First-principles data

Calculations on CH$_3$NCH(a) → CH$_3$NC(a) + H(a) on the Al-terminated (100) face of RuAl with rev-vdW-DF2 (remark: not checked against measurements) yield a reaction energy E$_{rxn}$, non-interacting separate adsorbates of 0.71 eV.
With r²SCAN+rVV10, we obtain for the band of the antisymmetric stretch of H bonded to Ge and Si (one mode per cell) at the reacting site after the step H* + H* → H2(g) (with both atoms from the first of two neighbouring top atoms that aren't dimerised (SiH-H and GeH-H); each site atom also has an outer H) on H-passivated Si(001)-2×1 (lateral cell size 2.4 nm²) (remark: not checked against measurements; this method's intensities are noisy on Si and Ge, and weak ones by twofold or more; the product may have lower forms) an integrated IR absorption intensity per cell, polarised along the surface normal of 7.4 km/mol.
With RPBE + Boltzmann transport with electron-phonon scattering, we obtain for B2 LiPd (remark: the same calculation in r2SCAN missed its lab check on Hall coefficients for a constant mean free path) an ordinary R$_H$ (295 K, B → 0) of -1.23 ×10⁻¹⁰ m³/C and a lattice-scattering-limited Hall mobility at 295 K of 40 cm² V⁻¹ s⁻¹.
Calculations on an isolated pair of neutral Kr and Te atoms (lowest electronic state found, spin-unrestricted) with scalar-relativistic Hartree-Fock (remark: unlike r2SCAN's) yield a N↑ − N↓ at 2.6 Å separation of 2.
Calculations on SiI$_3$OC(CH$_3$)(CHC(CH$_3$)(O)) adsorbed on Si-terminated CoSi$_2$(111) with r²SCAN+rVV10//rev-vdW-DF2 (remark: the same calculation in rev-vdW-DF2 missed its lab check on binding energies; a lower, chelated state may have been missed) yield a ΔG of adsorption at 200 °C and a pressure of 10 Pa, harmonic adsorbate model of -0.13 eV, a ΔG of adsorption at 300 °C and a pressure of 10 Pa, harmonic adsorbate model of 0.20 eV and a ΔG of adsorption at 400 °C and a pressure of 10 Pa, harmonic adsorbate model of 0.54 eV.
Calculations on Ge-Ge bond cleavage by NH$_3$ in the germanium cluster model GeH$_2$(GeH$_3$)-GeH$_3$ in water (3 additional explicit water molecules, 1 M etchant, direct pathway without adduct formation) with PBE0-D3(BJ)/SMD//B3LYP-D4 (remark: this method missed its lab check) yield a ΔG of the reactant complex vs. separated reactants (25 °C) of 25.0 kJ/mol, a Gibbs energy of the first intermediate relative to the separated reactants (with the bond broken and a new group on the center, 25 °C) of 136.6 kJ/mol, a second-intermediate free energy referenced to the free reactants (bond broken, entering group bonded to the centre, 25 °C) of 139.4 kJ/mol, a Gibbs free energy of TS3 (H transfer) relative to the separated reactants at 25 °C of 152.9 kJ/mol and a free energy of the product complex with respect to the isolated reactants at 25 °C of 67.9 kJ/mol.
With r²SCAN+rVV10, we obtain for wurtzite AlN with In on 16.7% of the cation sites, with the dopants confined to every second basal plane (stress-free, Al40In8N48 cell) a static dielectric constant in the c-plane, strain-clamped of 8.44 and a clamped static relative permittivity along the c axis of 9.61.
With r²SCAN+rVV10, we obtain for the polar Pca2₁ phase of ZrO$_2$ with 12.5 cat.% Lu and compensating vacancies on 3.12% of O sites (zero pressure, one Zr$_{28}$Lu$_4$O$_{62}$ SQS) (remark: not checked against measurements; uncertain, as one strain is very soft) a Hill bulk modulus, B$_H$ of 205 GPa and a polycrystalline shear modulus in the Hill approximation of 80 GPa.